At the r2SCAN meta-GGA level, a P substitutional (P_Ru) in Ru (elemental ruthenium) in P63/mmc (96-atom host supercell) (remark: not checked against measurements) shows a site preference energy over interstitial P (positive when the interstitial is less stable, any replaced atom going to the bulk) of 3.02 eV.